Computed values

crystal	symmetry	case	functional	result
Pd-Cu compound Pd₇Cu	I4/mmm	-	PBEsol	volumetric mass density 11.83 g/cc; average nearest-neighbor distance ⟨d_NN⟩ 2.690 Å; lattice parameter along the a axis 3.839 Å; lattice parameter c 15.40 Å; average distance from the Pd site to its 12 nearest neighbors 2.721 Å
ordered PbGe₀.₅Si₀.₅P₂	I4̄	-	PBEsol	heat of formation 0.04 eV/atom
Mn₂Ir₂Co₂GaSi	P4̄m2	-0.75% equibiaxial strain in (001)	HSE06	atomic volume 12.9 Å³/atom
ε-InSe	-	uniaxially strained by +1.2% along [112̄0]	r2SCAN+D3(BJ)	atomic volume 29.7 Å³/atom